Calculated properties

Formula  Case  Theory  Remark  Result
bilayer of GaSe-type Ga2SSe (Se-Ga-Ga-S from the bottom) on HfS2 in AbC AccA stacking  site letters run upward, cations lowercase and anions uppercase, layers constrained to equal in-plane lattice constants  optB86b-vdW  not checked against measurements  Δφ (electrostatic potential in vacuum, above minus below) -198.2 mV; interlayer shear mode (SM) frequency for rigid layers 14.9 cm-1; rigid-layer breathing mode frequency 30.2 cm-1
parallel bilayer of GaSe-type InTe in AbbA BccB stacking  anion positions in capital letters, lowest atomic plane first  optB86b-vdW  not checked against measurements  Δφ (electrostatic potential in vacuum, above minus below) -44.2 mV; interlayer shear mode (SM) frequency for rigid layers 12.5 cm-1; rigid-layer breathing mode frequency 20.4 cm-1; ⟨φ⟩_top − ⟨φ⟩_bottom (layer averages of the electrostatic potential at the atoms) -44.9 mV
AbC/AbC-stacked SnSSe over SnS2 (Se, Sn and S planes from the bottom up)  site letters run upward, cations lowercase and anions uppercase, layers constrained to equal in-plane lattice constants  HSE06-D3(BJ) on r2SCAN+rVV10 geometries  not checked against measurements  Δφ (electrostatic potential in vacuum, above minus below) -273.7 mV
P-AlSe/SnS2 with GaSe-type AlSe above SnS2, AbC BccB stacking  site letters run upward, cations lowercase and anions uppercase, layers constrained to equal in-plane lattice constants  HSE06-D3(BJ) on r2SCAN+rVV10 geometries  not checked against measurements  Δφ (electrostatic potential in vacuum, above minus below) 54.5 mV
bilayer of GaSe-type Ga2SeTe (Te-Ga-Ga-Se from the bottom) on SnSe2 in AbC CbbC stacking  site letters run upward, cations lowercase and anions uppercase, layers constrained to equal in-plane lattice constants  optB86b-vdW  not checked against measurements; rough, as the gap is nearly or fully closed  Δφ (electrostatic potential in vacuum, above minus below) 136.8 mV
parallel-stacked CdI2-type ZnBr2-on-PtSe2 bilayer, AbC BcA  site letters run upward, cations lowercase and anions uppercase, layers constrained to equal in-plane lattice constants  HSE06-D3(BJ) on r2SCAN+rVV10 geometries  not checked against measurements  Δφ (electrostatic potential in vacuum, above minus below) 128.1 mV
two-layer ZrSSe on ZrS2 heterostructure in the AbC CaB stacking, with S-Zr-Se sequence from the bottom in the top layer  site letters run upward, cations lowercase and anions uppercase, layers constrained to equal in-plane lattice constants  optB86b-vdW  not checked against measurements  Δφ (electrostatic potential in vacuum, above minus below) -13.7 mV
parallel-stacked bilayer MoSi2N4 (AbBcBbA BcCaCcB)  -4% in-plane biaxial strain, sites labeled bottom to top, uppercase for anions and lowercase for cations  HSE06-D3(BJ) on r2SCAN+rVV10 geometries  not checked against measurements  Δφ (electrostatic potential in vacuum, above minus below) 78.5 mV